Computed values

compound	space group	case	theory	remark	result	measured
Y2AsO2	I4/mmm	-	DFT (PBEsol)	-	near-Fermi-level density of states (DOS, window half-width ≈ 0.4 eV) 0.188 states/eV per atom; frequency of the highest optical mode at Γ in the computed cell 633.1 cm⁻¹	-
Cu₂VTeS₃	No. 8	(001) in-plane biaxial strain of -0.75%	HSE06+D3(BJ)	-	near-Fermi-level density of states (DOS, window half-width ≈ 0.2 eV) 0.335 states/eV per atom; energy difference ΔE with respect to the unstrained lattice 0.669 meV/atom; ⟨σ_∥⟩ (tension positive) -0.718 GPa	-
YScPt₄Al₂	No. 187	-	HSE06 hybrid DFT	-	near-Fermi-level density of states (DOS, window half-width ≈ 0.2 eV) 0.441 states/eV per atom	-
In₂Ga₂STe₃	No. 156	(0001) in-plane biaxial strain of -1.5%	HSE06+D3(BJ)	-	volume per atom 28 Å3/atom	-
ZnS	P3m1	+2% biaxial strain in the (11-20) plane	DFT (PBEsol)	-	lowest optical-branch frequency at the BZ center (negative for an imaginary mode) 27.16 cm⁻¹; average electronic part of the relative permittivity 6.107; direction-averaged n(0) 2.471	unstrained ZnS (cubic, F-43m): refractive index = 2.36 (polycrystal, at 600 nm, CVD, hot isostatically pressed, multispectral grade); unstrained ZnS (phase not stated): electronic permittivity = 5.105
KLi₂P	No. 160	-	DFT (PBEsol)	-	volume per atom 23 Å3/atom	-
Li2Mg2TlGaO6	C2	-	HSE06 hybrid DFT	without LO-TO splitting	maximum zone-center phonon frequency (no LO-TO splitting) 611 cm⁻¹	-
NaLiS	No. 216	-	PBEsol+D3(BJ)	doubtful	hole effective mass m_h* harmonically averaged over directions 0.874 m₀	-
Li4IClBr2	I-4	-	WC	-	computed E_g (direct) 4.472 eV	-
β-krypton difluoride	-	-	G0W0+BSE	-	binding energy of the first direct exciton 4.362 eV; n(589 nm) with excitonic effects 1.600	-
Au₃Ag	No. 25	3 GPa	vdW-DF-cx	-	near-Fermi-level density of states (DOS, window half-width ≈ 0.2 eV) 0.333 states/eV per atom; average Fermi velocity 10.08 10⁵ m/s	-
BaCaCdAs₂	No. 36	-	DFT (PBEsol)	-	transverse acoustic velocity v_T in polycrystalline form 2.334 km/s; Debye temperature derived from elastic moduli 255.6 K	-